Crystal, Method, Remark, Result
"amorphous Ti–Mo–W–Si (58 at.% Ti, 24 at.% Mo, 6 at.% W and 12 at.% Si)", r2SCAN, a learned potential made the glass; this method failed its lab check, thermal conductivity at 100 K 1.97 W/mK; thermal conductivity at 150 K 2.81 W/mK; thermal conductivity at 200 K 3.59 W/mK; thermal conductivity at 250 K 4.36 W/mK; thermal conductivity at 400 K 6.65 W/mK; thermal conductivity at 500 K 8.22 W/mK
amorphous hafnium silicon oxide (Hf₀.₈₇Si₀.₁₃O₂), r²SCAN+rVV10, a learned potential made the glass, ρ 8.692 g/cm³; E 142.092 GPa; mean coordination of the cations 6.105; bond length (mean) 2.066 Å; formation energy E_f -3.624 eV atom⁻¹